Within TASK, vacant O site near the boundary between non-crystalline HfO₂ and non-crystalline InGa₃Zn₂O₈ (interface 2, depth 2.0 Å into a-HfO₂, 3 hafnium neighbors) (remark: one site in one model; one charge is only metastable; a charge may be bound only by the small cell; the same calculation in HSE06 missed its lab check) is found to have a transition level above valence band of amorphous InGa3Zn2O8 (+1/0) of 3.52 eV.
H interstitial near the amorphous Al₂O₃/amorphous InGa₃Zn₂O₈ interface (0.6 Å inside a-InGa₃Zn₂O₈ from interface 1, coordinated by 1 O (q = +1) or 1 Zn (q = -1)) was studied in r2SCAN (remark: one site in one model; a metastable level in HSE06; the glass itself may hold the carrier; the same calculation in HSE06 missed its lab check), where its transition level above valence band of amorphous InGa3Zn2O8 (0/-1) equals 0.84 eV.